First-principles data

Q: What does DFT (LDA) give for a neutral missing iridium atom in Al4 Cu1 Ir1 Ru2 (P4/mmm) (32-atom simulation cell, with respect to the elemental phases) (remark: doubtful: it includes the strain energy of another functional's geometry)?
A: The formation energy E_f is 2.29 eV.

Task: estimate the DFT-HSE06 result for the (100) facet of Au2 Rh1 Sc1 (I4/mmm) (film thickness 7.8 Å).
Answer: theoretical band gap 0.00 eV

Task: estimate the HISS result for the (010) surface of CoNi2Te2 (Ibam) (10.4 Å film) (remark: doubtful: it includes the strain energy of another functional's geometry).
Answer: specific surface energy 0.37 J m⁻²

Task: estimate the DFT-r2SCAN result for the (110) facet of Au1 C2 Cs1 (P4/mmm) (film thickness 16.7 Å).
Answer: specific surface energy 0.14 J m⁻²

Task: estimate the DFT (LDA) result for the (100) facet of As1 Ga1 Mg1 (C2) (film thickness 14.8 Å) (remark: doubtful: it includes the strain energy of another functional's geometry).
Answer: specific surface energy 0.66 J m⁻²

Q: What does DFT-HSE06 give for a thin film exposing the (0001) face of cobalt (Co) (approx. thickness 15 Å, Fe instead of the outermost Co)?
A: The WF is 4.03 eV.

Task: estimate the SevenNet-0 (machine-learned potential) result for the (100) facet of diiron boride (Fe₂B) (I4/mcm) (film thickness 5.0 Å).
Answer: specific surface energy 3.33 J m⁻²

Q: What does DFT-HSE06 give for the (100) facet of Ga2 N1 Ta4 (Pbam) (film thickness 10.8 Å)?
A: The WF is 4.41 eV.

Q: What does DFT-r2SCAN give for the (10-10) facet of Ge2 Mn3 Si1 Zr3 (P-62m) (film thickness 11.3 Å)?
A: The net magnetization is 1.09 μ_B/atom.

Q: What does DFT-r2SCAN give for the (100) facet of Mg1 Se3 Y2 (I4/mmm) (film thickness 7.9 Å)?
A: The theoretical band gap is 0.00 eV.

Task: estimate the DFT-HSE06 result for the (001) facet of Co1 Pd2 (C2/m) (film thickness 11.9 Å) (remark: doubtful: the cells may be in different spin or electronic states, so their differences needn't come from the stated change).
Answer: net magnetization 0.95 μ_B/atom

Q: What does DFT-HSE06 give for cobalt replacing copper in Cu1 Na1 S3 Zr1 (Cmcm) (substituted fraction x = 1/6)?
A: The unit-cell parameter a is 3.701 Å, the lattice parameter b is 13.08 Å, the c lattice constant is 9.773 Å, the doped-site bond distance d_avg, averaged over the 4 nearest neighbours is 2.301 Å and the ΔV/V (per-atom volumes) is 0.030 %.